Computed values

Task: estimate the r2SCAN on r2SCAN+rVV10 geometries result for a surface Ni atom (bonded to 6 Al and 3 Ni, and to C of the adsorbate; 0.2 Å below the adsorbate-free surface's top heavy atom) beside intact adsorbed CO2 on clean (110) surface of NiAl (θ = 1.08 nm⁻²) (remark: at best metastable, as a reacted form is lower).
Answer: ground-state QTAIM charge of Ni -1.39 e and final-state partial charge on Ni from Bader analysis, including the charge of the core hole -0.70 e

Q: What does r2SCAN on r2SCAN+rVV10 geometries give for a surface Ni atom (bonded to 4 Si, and to Se of the adsorbate; 0.1 Å above the adsorbate-free surface's top heavy atom) beside reacted H2Se (split into Se (on Ni and Si) and 2 × H (on Si)) on bare NiSi(010), in the setting Pnma, whose b is the shortest axis (coverage 0.89 per nm²) (remark: the thin slab distorts; the surface is metastable, as it has a lower form; other products may be lower)?
A: The ground-state QTAIM charge of Ni is -0.37 e and the final-state partial charge on Ni from Bader analysis, including the charge of the core hole is -0.02 e.